GGA-PBEsol run on Ca2ZnAl [Cmcm, #63] finished: N(E) within ~0.2 eV of EF = 0.669 states/eV per atom, GH = 22.77 GPa, Young's modulus E in the Hill approximation = 57.60 GPa, Hill-averaged Poisson ratio = 0.265, aggregate compressional wave velocity VP = 4.901 km s⁻¹, shear sound speed (polycrystalline) = 2.772 km s⁻¹